DFT-PBE gives Al4 As6 Ga1 In2 P1 [Cm] an electron band mass of 0.07 m_0.

DFT-PBE predicts that the (11-20) surface of NbCu [P63/mmc] (4.0 Å film) (remark: doubtful: it includes the strain energy of another functional's geometry) has a specific surface energy of 1.2 J/m^2.